Crystal; Method; Internal C-C bond length of the adsorbate [Å]
Al(C2H5)Br adsorbed on the ZrAl3(110) surface, D0₂₃ structure, Al-terminated; rev-vdW-DF2; 1.54